First-principles data

formula	symmetry	functional	static permittivity
Tl2PdCl3Br	Amm2	r2SCAN	12
monoclinic Na₂YInO₄	P2/m	r2SCAN	12